Formula & Symmetry & Method & r2SCAN (∂p/∂T)_V at 300 K [MPa/K] \\
\hline
NaOH & #57 & r²SCAN+rVV10 & 4.92 \\
cubic K₂LiAlF₆ & #225 & r2SCAN & 5.16 \\
La₂ZnO₂Cl₄ & #115 & r²SCAN+rVV10 & 1.43 \\
LuScPtZn & #129 & r2SCAN & 4.28 \\
ScBC & P63/mmc & r2SCAN & 3.86 \\
BeSiO₃ & #39 & r2SCAN & 0.86 \\